We ran PBE+D3(BJ) on Co5BiO12 in #12 and found that its volume is 11 Å³/atom.
When KMgHBr2 in #47 (on the lattice of RbMgHBr2) is calculated with GW (G₀W₀@PBE), the calculated band gap is 6.2 eV.